DFT results

Task: estimate the PBEsol+DMFT result for TaMoFe4 in P-3m1, trigonal.
Answer: computed band gap 0.00 eV

Q: What does DFT (LDA) give for the (010) facet of InAl3P2As2 in Cm, monoclinic (6.0 Å film) (remark: doubtful: it includes the strain energy of another functional's geometry)?
A: The surface energy is 0.97 J/m2.

Task: estimate the r2SCAN+rVV10 result for the neutral point defect Ga_Se (site 1 of 3) in InGa3Se3S in R3m, rhombohedral (32-atom cell) (remark: doubtful: the moment doesn't fit the electron count, so bands are partly filled on this k-mesh).
Answer: computed gap between filled and empty levels 0.000 eV

Q: What does r2SCAN+D4 give for In substituting for Al (next to 2 P and 2 Sb) in Ga6Al2P7Sb in P1 (1 in 4)?
A: The substitution energy is 0.81 eV.

Q: What does DFT-HSE06 give for Ga5AlN6 in C222, orthorhombic?
A: The computed widest gap near the Fermi level is 3.410 eV and the computed gap between filled and empty levels is 3.410 eV.

Q: What does DFT-HSE06 give for the (001) surface of Co2Ag2Cu in C2/m (11.0 Å film)?
A: The work function is 4.09 eV.

Task: estimate the BEEF-vdW result for the neutral point defect Vac_Y (12-fold site) in Y4RuIr in C2/c, monoclinic (24-atom cell, from the pure elements) (remark: doubtful: it includes the strain energy of another functional's geometry).
Answer: formation energy 2.27 eV

Q: What does r2SCAN+D3(BJ) give for the (010) facet of CsRbO2Cl in Cm, monoclinic (9.7 Å film)?
A: The work function is 4.12 eV.